DFT results

Ca2TiWO6 (P21/c) by r2SCAN+U+rVV10, with HSE06's ε∞ => highest vibration at Γ, with the longitudinal shift 763 cm⁻¹, total width of the hyperbolic ranges 193 cm⁻¹
Mn2FeCr3O8 (R-3m) by r2SCAN+U, with HSE06's ε∞ => highest vibration at Γ, with the longitudinal shift 685 cm⁻¹, polar coupling factor 1/ε∞ − 1/ε0 0.1224